ordered GaSn<sub>0.75</sub>Ge<sub>0.25</sub>Se (space group Cm) by r2SCAN+D3(BJ) → D(E) averaged from about 0.4 eV below to about 0.4 eV above E<sub>F</sub> 0.175 states/eV per atom
ordered Ba<sub>2</sub>Zn<sub>0.5</sub>Cd<sub>0.5</sub>As<sub>2</sub> (space group Cm) by vdW-DF2 (remark: doubtful: this method may have relaxed the cell to another structure than the given one) → V/N 35.6 Å³/atom
SbTeS (space group C2/m) by PBEsol (remark: without LO-TO splitting) → highest optical phonon frequency at Γ 307 cm⁻¹
LiNbTe2 (space group P63/mmc) by PBEsol → frequency of the lowest Γ-point optical mode (negative values denote imaginary frequencies) 36.27 cm⁻¹
ordered In<sub>0.75</sub>Al<sub>0.25</sub>As<sub>0.5</sub>P<sub>0.5</sub> (space group Fmm2) by PET-OMAD-S (machine-learned potential) → V/N 25.3 Å³/atom
Ca<sub>2</sub>TiSnO<sub>6</sub> (space group Fm-3m) by HISS → calculated VBM–CBM gap 5.84 eV
ZnGaAsO (space group Pca2<sub>1</sub>) by PBEsol (remark: without LO-TO splitting) → highest optical phonon frequency at Γ 470 cm⁻¹
ordered GaP<sub>0.5</sub>As<sub>0.5</sub> (space group P3m1), +2.25% [11-20]/[1-100] shear strain by r²SCAN (remark: without LO-TO splitting) → highest optical phonon frequency at Γ 380 cm⁻¹